Calculated properties

Sr2HfTiO6 (Pmm2), +3% biaxial strain in the (100) plane / PET-OMat-S (machine-learned potential) / energy relative to the unstrained structure 16.72 meV per atom / mean in-plane normal stress in the tension-positive convention 5.984 GPa
cubic BaSrTi₂O₆ (Fm-3m), +1.2% isotropic strain within the (001) plane / PBEsol / energy relative to the unstrained structure 3.789 meV per atom / mean in-plane normal stress in the tension-positive convention 4.150 GPa
Cu2PbO2 (C2/c), -2.25% biaxial strain in the (001) plane / PBE / energy relative to the unstrained structure 3.972 meV per atom / mean in-plane normal stress in the tension-positive convention -1.444 GPa
Sc3AlN4 (Cmmm), +2% uniaxial strain along [001], other dimensions held / LDA / energy relative to the unstrained structure 5.689 meV per atom / uniaxial stress (+ tensile, − compressive) 8.998 GPa
trigonal BaAlSiH (P3m1), -1% isotropic strain within the (0001) plane / PET-MAD-S 1.6 (machine-learned potential) / energy relative to the unstrained structure 1.698 meV per atom / mean in-plane normal stress in the tension-positive convention -1.300 GPa
orthorhombic HfTa₂ZrSi₄ (Pmm2), -2% isotropic strain within the (001) plane / PBE (remark: doubtful) / energy relative to the unstrained structure 6.297 meV per atom
Ge3Si3N8 (Pm), -2.4% biaxial strain in the (100) plane / MACE-MPA-0 (machine-learned potential) / energy relative to the unstrained structure 16.51 meV per atom / mean in-plane normal stress in the tension-positive convention -9.812 GPa
orthorhombic AuHgSn₈ (C222), ε_[100] = +1.6%, uniaxial / PET-MAD-S 1.6 (machine-learned potential) / energy relative to the unstrained structure 0.806 meV per atom / uniaxial stress (+ tensile, − compressive) 0.610 GPa